| compound | symmetry | case | functional | calculated band gap [eV] |
|---|---|---|---|---|
| AlIn2PAs2 | P3m1, no. 156 | at a pressure of 3 GPa | mTASK | 1.89 |